Calculated properties

Compound	Space group	System	Theory	Result
SrRuO3	P63/mmc	-	DFT (r2SCAN)	average DOS within approximately ±0.4 eV of the Fermi level 0.619 states/eV per atom
Nb12O29	C2/m	-	DFT (LDA)	average DOS within approximately ±0.4 eV of the Fermi level 0.171 states/eV per atom
CoCu3In2	Cm	-	DFT (LDA)	average DOS within approximately ±0.4 eV of the Fermi level 0.637 states/eV per atom; spin polarization near EF -37.07 %; highest spin moment of any atom 0.962 Bohr magnetons
GdScCu4	P2_1/m	-	hybrid DFT (HSE06)	average DOS within approximately ±0.4 eV of the Fermi level 0.526 states/eV per atom; spin polarization near EF 2.66 %; highest spin moment of any atom 7.185 Bohr magnetons
Nb10Si6C	P-31m	-	vdW-DF-cx	average DOS within approximately ±0.4 eV of the Fermi level 0.482 states/eV per atom
NbSn4S8Se2	P3m1	-	DFT (r2SCAN)	average DOS within approximately ±0.4 eV of the Fermi level 0.156 states/eV per atom
Hf3TiBi2As2	P3m1	-	r²SCAN+SOC	average DOS within approximately ±0.4 eV of the Fermi level 0.343 states/eV per atom
Nb2W2S5Se3	P3m1	external pressure of 3 GPa	DFT (LDA)	average DOS within approximately ±0.4 eV of the Fermi level 0.453 states/eV per atom
AlIn	Fdd2	-	GAM	average DOS within approximately ±0.4 eV of the Fermi level 0.449 states/eV per atom; total energy with respect to the Pmma-ordered phase -0.421 meV/atom
TaNbB4	Immm	-	DFT (r2SCAN)	average DOS within approximately ±0.4 eV of the Fermi level 0.302 states/eV per atom; total energy with respect to the P6/mmm-ordered phase -0.463 meV/atom
Fe3Zn	R-3m	treated as non-magnetic	optB86b-vdW	average DOS within approximately ±0.4 eV of the Fermi level 1.491 states/eV per atom
SnGeSi7C3	Cm	ε_biax = -4.5% in the (001) plane	MGGAC	average DOS within approximately ±0.4 eV of the Fermi level 0.141 states/eV per atom